Calculated properties

At the r2SCAN+rVV10 level, Ge₂Si₃C₇ [Amm2, no. 38] (at 1 GPa) shows a ΔV/V of -2.502 %. At the r2SCAN+D3(BJ) level, As₈Te₃ [R3̄m, no. 166] (at 2 GPa) shows a ΔV/V of -4.540 %. At the r²SCAN level, Ba₃ZnAs₂O [P4/mmm, no. 123] (at 2 GPa) shows a ΔV/V of -5.187 %. According to r²SCAN, RhSn₄ [P3₁21, no. 152] (at 1 GPa) has a ΔV/V of -1.200 %. According to HSE06, LiAlO2 [P63/mmc] (at 12 GPa) has a ΔV/V of -6.754 %. At the HSE06 level, PbCd₂SeTe₂ [P3m1, no. 156] (at 1 GPa) shows a ΔV/V of -2.651 %. According to r²SCAN, Ruddlesden–Popper Sr₃V₂O₇ (at 1.5 GPa) has a ΔV/V of -0.961 %. At the HSE06 level, Al₇Sb₅As₂ [R3m, no. 160] (at 3 GPa) shows a ΔV/V of -4.411 %. At the HSE06 level, Lu₈O₈H₇F [R3m, no. 160] (at 10 GPa) shows a ΔV/V of -6.624 %. According to HSE06, BaOsF₆ [R3̄m, no. 166] (at 2.5 GPa) has a ΔV/V of -4.269 %. According to r²SCAN, Ti3TaTl2C2 [P3m1] (at 1.5 GPa) has a ΔV/V of -1.013 %. According to r²SCAN, layered perovskite Sr2RuO4 [I4/mmm] (at 5 GPa) has a ΔV/V of -3.078 %.